Computed values

## hydroxylated ($\bar{1}$11) surface of monoclinic HfO$_{2}$ with 2.3 terminal and 2.3 bridging OH groups per nm², O atom (in C4H11O3Si; bonded to H and Si) of the adsorbed product of the step O-Si(OEt)3* + H2O → O-Si(OH)(OEt)2* + EtOH (earlier: Si(OEt)4 binds at O-H and loses OEt as EtOH), coverage 0.76 × 10¹⁴ cm⁻²
r2SCAN on r2SCAN+rVV10 geometries results
remark: the product may have lower forms
atoms-in-molecules (AIM) charge on O in the ground state: -1.44 e
final-state Bader charge of O, including the core-hole charge: -0.84 e
Bader electrons gained by the adsorbate upon core-hole creation (overestimates the charge transfer): 0.16